Calculated properties

alpha-quartz SiO₂, oxygen–silicon divacancy, charge 0, atom: O with 2 Si at 1.59 Å, 2.5 Å from the defect | DFT-r2SCAN (remark: the pair came apart as it relaxed) | ground-state Bader charge of O: -1.61 e | shift in the QTAIM atomic charge of O from its value in the defect-free crystal: 0.01 e